Computed values

crystal & symmetry & theory & remark & highest Γ-point phonon frequency [1/cm] \\
\hline
VHfTaO6 & P42nm & CHGNet 0.3.0 (machine-learned potential) & without LO-TO splitting & 778 \\
LaAu$_2$In & P6$_3$/mmc & MACE-MPA-0 (machine-learned potential) & without LO-TO splitting & 107 \\
NiCuAl$_3$ & R3m & GGA-PBEsol & without LO-TO splitting & 352 \\
Hf$_4$GaSnN$_2$ & P$\bar{6}$m2 & GGA-PBEsol & without LO-TO splitting & 540 \\
WRhPt & Imm2 & GGA-PBEsol & without LO-TO splitting & 216 \\
Y$_5$CN$_4$ & R$\bar{3}$m & PET-OMat-S (machine-learned potential) & without LO-TO splitting & 532 \\
Y2PtAs2 & P63mc & PET-OMAD-S (machine-learned potential) & without LO-TO splitting & 242 \\
Sc$_2$S$_2$Te & Immm & GGA-PBEsol & without LO-TO splitting & 331 \\
MgZrRh & P4/nmm & PET-OMAD-S (machine-learned potential) & without LO-TO splitting & 300 \\
Ru$_2$NiCu$_5$ & P3m1 & r²SCAN & without LO-TO splitting & 281 \\
Ca$_2$LaAg$_2$Ge$_2$ & R$\bar{3}$m & PET-OMat-S (machine-learned potential) & without LO-TO splitting & 199 \\
TaNbSn & I4mm & PET-MAD-S 1.6 (machine-learned potential) & without LO-TO splitting & 197 \\
LaAu$_2$Zn$_2$ & I4/mmm & PET-MAD-S 1.6 (machine-learned potential) & without LO-TO splitting & 155 \\
TaNbCN & P3m1 & GGA-PBEsol & without LO-TO splitting & 688 \\
GaTaO4 & I41md & MACE-MPA-0 (machine-learned potential) & without LO-TO splitting & 821 \\
InCrO$_2$ & R$\bar{3}$m & SevenNet-l3i5 (machine-learned potential) & without LO-TO splitting & 517 \\
YHOSe & P21/m & GGA-PBEsol & without LO-TO splitting & 3451 \\
Mn5Co & Cmmm & SevenNet-l3i5 (machine-learned potential) & without LO-TO splitting & 321 \\
VMnFeAl & F-43m & GGA-PBEsol & without LO-TO splitting & 386 \\
Y$_2$InN & Cmcm & GGA-PBEsol & without LO-TO splitting & 405 \\
Pd$_2$Cu$_7$ & P$\bar{3}$1m & MACE-MPA-0 (machine-learned potential) & without LO-TO splitting & 225 \\
Co$_2$PtNi$_3$ & R$\bar{3}$m & EAM (force field) & without LO-TO splitting & 307 \\
CsScCdBr$_6$ & P312 & PET-MAD-S 1.6 (machine-learned potential) & without LO-TO splitting & 254 \\
MgCu$_2$SiSe$_4$ & I$\bar{4}$2m & GGA-PBEsol & without LO-TO splitting & 404 \\
SrLaIr$_2$Ge$_4$ & Amm2 & GGA-PBEsol & without LO-TO splitting & 253 \\
TiAu$_2$Cu & P4/mmm & EAM (force field) & doubtful: it relaxed to a cell whose proportions differ from the given one's by over 8%; without LO-TO splitting & 212 \\
CaY$_2$Cu & P4/mmm & GGA-PBEsol & without LO-TO splitting & 144 \\
Ti$_3$Ir$_2$In$_3$ & P$\bar{6}$2m & GGA-PBEsol & without LO-TO splitting & 271 \\
magnesium hafnate (MgHfO$_3$) & R$\bar{3}$ & SevenNet-l3i5 (machine-learned potential) & without LO-TO splitting & 636 \\
monoclinic LiNaSe₂Zn & C2/m & GGA-PBEsol & without LO-TO splitting & 386 \\
YRu$_2$GeSi & I4mm & PET-OMat-S (machine-learned potential) & without LO-TO splitting & 388 \\
LaRh$_2$B$_2$N & I4/mmm & PET-OMat-S (machine-learned potential) & without LO-TO splitting & 1110 \\